Calculated properties

Task: estimate the optB88-vdW//r²SCAN+rVV10 result for the reaction O-H* + WF6 → O-WF5* + HF on a-HfO2 slab with 6.7 surface OH per nm² (1.19 nm² cell) (remark: not checked against measurements; one patch of a glass that a learned potential made).
Answer: ΔE, separated reactants → adsorbed products -1.58 eV, ΔE_rxn (separated reactants → separated products) -0.89 eV and ΔE_des (gaseous product) 0.69 eV

Task: estimate the r²SCAN+rVV10//rev-vdW-DF2 result for an adsorbate layer of (CH3)3CN on Al3Ta(110) with Al termination (1.86 nm² cell) (remark: not checked against measurements; the surface itself rearranges; at best metastable in rev-vdW-DF2; may be far too high, as forms that rebuild the surface were set aside).
Answer: average formation energy per adsorbate at a coverage of 5.4 nm⁻², relative to gas-phase CH4, NH3 and H2 4.36 eV

Task: estimate the CCSD(T)//ωB97X-D3(BJ) result for the gas-phase dissociative electron attachment e⁻ + AlMe2(OH2) → AlMe2⁻ + H2O (remark: not checked against measurements).
Answer: reaction threshold energy from thermochemistry at 0 K -0.46 eV

Task: estimate the r²SCAN+rVV10 result for the etch step (*O)SiF3 + CH3F(g) → *OCH3 + SiF4(g) (CH3F breaking the last Si-O back bond; once the site has reacted with 2 HF) on α-cristobalite SiO2(101) with 4.9 single silanols per nm² (1.63 nm² cell) (remark: the saddle covers only a later part of the step).
Answer: Si-F distance at the transition state (a bond that the reaction forms) 1.70 Å, O-C distance at the transition state (a bond that the reaction forms) 2.28 Å, scissile F–C bond length in the transition structure 2.18 Å, scissile Si–O bond length in the transition structure 1.83 Å and lower bound on the imaginary frequency of the transition state 415 1/cm

Task: estimate the binary-encounter-Bethe (BEB) theory on Hartree-Fock orbitals with an ωB97M-V threshold result for gaseous GaCl(AsH3) (name: (arsine)chlorogallium) (remark: not checked against measurements).
Answer: total cross section for ionization by electron impact at 10 eV 0.168 Å², total cross section for ionization by electron impact at 12 eV 0.784 Å², total cross section for ionization by electron impact at 15 eV 2.57 Å², total cross section for ionization by electron impact at 20 eV 5.66 Å², total cross section for ionization by electron impact at 30 eV 9.20 Å² and total cross section for ionization by electron impact at 50 eV 11.6 Å²

Task: estimate the r²SCAN result for an In atom (bonded to 5 O; to 6 O without the defect; 2.58 Å from the defect) at interstitial H (charge -1; as a hydroxyl; nearest metals Zn at 2.3 Å, In at 2.6 Å, Zn at 2.9 Å, In at 2.9 Å and Ga at 2.9 Å) in InGaZnO4 in a low-density amorphous state at 5.53 g/cm³ (remark: not checked against measurements; a learned potential made the glass; metals trap two of the electrons, and in HSE06 such forms are almost never as stable as charge +1; without the cell's charged background, about 0.2 eV higher per unit of positive charge; with the core hole its sign may differ).
Answer: initial-state In 1s core-level binding energy shift relative to the In average in the defect-free film -0.43 eV and ΔE_B(In 1s, initial state) with respect to the same site in the defect-free cell -0.56 eV

Q: What does scalar-relativistic r²SCAN give for a single gas-phase pair of neutral As and Pt atoms (lowest electronic state found, head-on collision, by centre-of-mass energy) (remark: not checked against measurements)?
A: The classical turning point at 300 eV is 0.918 Å, the classical turning point at 1000 eV is 0.680 Å and the classical turning point at 3000 eV is 0.503 Å.

Task: estimate the PW6B95-D3(BJ)//ωB97X-D3(BJ) result for the Ta(C2H5)F4···Al(C2H5)2F product complex formed by gas-phase ligand exchange between TaF5 and Al(C2H5)3 (singlet) (remark: not checked against measurements).
Answer: H_rel (298 K, separated reactants as zero) -178.8 kJ mol⁻¹

Q: What does r²SCAN+rVV10//rev-vdW-DF2 give for Al(N(CH3)2)2I adsorbed on Al/Sc-terminated Al3Sc(111) (remark: the same calculation in rev-vdW-DF2 missed its lab check; some starts fell apart, so it may be short-lived)?
A: The binding energy to the surface (negative if bound) is -2.30 eV and the ΔE_f (vs. Al(s), CH4(g), NH3(g), HI(g), H2(g)) is 0.45 eV.

Q: What does RPBE//rev-vdW-DF2 give for the reaction Co(acac)3* + H* → Co(acac)2* + Hacac* on Al/Co-terminated CoAl(110) (Hacac: acetylacetone (enol), acac: acetylacetonate) (remark: this method puts whole depositions too far uphill)?
A: The reaction energy with each species adsorbed separately is 0.15 eV.

Task: estimate the r²SCAN result for H interstitial in 5:1:3 (In:Ga:Zn) amorphous In-Ga-Zn oxide (charge 0, with H bonded to Zn at 1.69 Å, In at 2.20 Å, and 2.42 Å from the nearest O) (remark: a learned potential made the glass).
Answer: Bader charge of H -0.14 e

Task: estimate the LDA on r²SCAN+rVV10 geometries result for (001)-oriented polar orthorhombic Hf0.5Zr0.5O2 (space group Pca2_1) between short-circuited (110)-oriented molybdenum electrodes (8 cation planes thick, ordered alloy, bcc Mo strained to fit the film, abrupt single-domain model, polarization counted from cubic fluorite, with 1/6 O added for each outermost cation at its top interface, at the bottom electrode) (remark: the same calculation in r2SCAN+rVV10 missed its lab check; includes any change in the interface's bonding).
Answer: switching-induced shift of the electron injection barrier (P away from minus toward the electrode) 0.11 eV

Task: estimate the r²SCAN+rVV10 result for a short-circuited LaNiO3/BaTiO3/LaNiO3 (001) capacitor with a tetragonal P4mm film and NiO2-terminated electrodes (17 cation planes thick, ending in BaO, cubic perovskite LaNiO3 strained to fit the film, abrupt single-domain model, at the interface that the polarization points away from) (remark: not checked against measurements).
Answer: N_contacts/A for O(film)–Ni(electrode) 6.4 per nm², minimum distance between O in the film and Ni in the electrode 1.83 Å, mean interfacial bond length between film O and electrode Ni 1.83 Å, N_contacts/A for Ba(film)–O(electrode) 25.4 per nm², minimum distance between Ba in the film and O in the electrode 2.88 Å and mean interfacial bond length between film Ba and electrode O 2.88 Å

Task: estimate the r²SCAN result for Ru_i in amorphous Ta2O5 (Fermi level at mid-gap) (remark: not checked against measurements; a learned potential made the glass).
Answer: thermodynamically stable charge state 3 e

Q: What does LDA give for Sr-doped polar orthorhombic ZrO2 (Pca2₁) with Sr on 3.12% of cation sites and charge-compensating vacancies on 1.56% of O sites ((111) film at +2% biaxial strain, one quasi-random Zr31SrO63 cell, single domain, axis 1 the long one and 3 along the polarization as counted from fluorite) (remark: not checked against measurements)?
A: The elastic constant C11 is 325 GPa, the elastic constant C22 is 362 GPa, the elastic constant C33 is 361 GPa, the elastic constant C23 is 120 GPa, the elastic constant C13 is 107 GPa and the elastic constant C12 is 132 GPa.

Task: estimate the ωB97X-D3(BJ) result for gaseous GeCl2(OiPr)⁻ (singlet, anion of: dichloro(isopropoxo)germanium).
Answer: q_Hirshfeld(Ge) 0.12 e, Hirshfeld partial charge on each chlorine atom -0.36 e and Hirshfeld charge on the isopropoxide ligand -0.40 e